Calculated properties

DFT (LDA) predicts that a (100)-oriented GeSc2SeTe3 surface (space group No. 44) (14.5 Å film) has an electron affinity of 4.58 eV. DFT (r2SCAN) predicts that a (110)-oriented antifluorite SnMg2 surface (9.5 Å film) has an electron affinity of 3.31 eV. DFT (PBEsol) predicts that a (010)-oriented surface of tsumgallite (HGaO2) (4.5 Å film) has an electron affinity of 5.66 eV. DFT (PBEsol) predicts that the (100) surface of In4AlP2As3 (space group I-4m2) (6.3 Å film) has an electron affinity of 4.73 eV. rVV10 predicts that a 2D sheet of Bi3SbTe6 (space group No. 8) (2 layers) (remark: doubtful) has an electron affinity of 4.53 eV. DFT (PBEsol) predicts that a (11-20) thin film of MgSiAs2 (about 10 Å thick (on the ordered crystal's own axes), with P for the outermost As) has an electron affinity of 4.31 eV. HSE06@PBE predicts that the (11-20) surface of Ag2ClBr (space group R-3m) (5.9 Å film) has an electron affinity of 4.40 eV. PBE0+D4 gives the (100) surface of Mg3Zn2HgO6 (space group C2) (4.9 Å film) an electron affinity of 3.51 eV. DFT (PBEsol) gives a (110)-oriented ordered Sc0.5Al0.5N surface (space group No. 123) (8.6 Å film) an electron affinity of 2.40 eV. DFT (PBEsol) gives a neutral Hf-on-Zr antisite in a sheet of HfZrS4 (36-atom cell) an electron affinity of 5.30 eV. DFT (PBE) gives a (010)-oriented M'-TaYO4 surface (11.1 Å film) an electron affinity of 3.43 eV. PBE+D3(BJ) predicts that a 2D sheet of InS (space group No. 194) (2 layers) has an electron affinity of 4.72 eV. DFT (LDA) gives a (11-20)-oriented ZrSiC2 surface (space group No. 160) (9.9 Å film) an electron affinity of 3.16 eV. DFT (r2SCAN) predicts that the (11-20) surface of GeSnSSe (space group R3m) (6.0 Å film) has an electron affinity of 4.16 eV. PBE+D3(BJ) predicts that a 2D sheet of ZrAsBr (space group No. 156) (3 layers) (remark: doubtful) has an electron affinity of 3.60 eV. revTPSS gives a sheet of In2TeSe (space group C2/m) (2 layers) an electron affinity of 3.99 eV.